Calculated properties

formula; system; functional; remark; result
an As vacancy near the interface of HfO2 on Ga-terminated GaAs(001); 7.6 Å into the GaAs from interface 1, the upper cation-terminated (001) face of GaAs against HfO2, at a site bonded to 4 Ga; TASK; "one site in one model; the same calculation in HSE06 missed its lab check"; E(+1/-1) − EV, with EV of GaAs 0.49 eV
As-vacancy defect close to the Al2O3-on-GaAs(001) interface (GaAs termination: Ga); d = 1.7 Å into GaAs, measured from interface 1 (Al2O3 on the upper, cation-terminated (001) face of GaAs); r²SCAN; "one site in one model; a metastable level in HSE06; the defect moves or rebonds away from this site; includes a wider rearrangement of the stack; the same calculation in HSE06 missed its lab check"; E(0/-1) − EV, with EV of GaAs 0.66 eV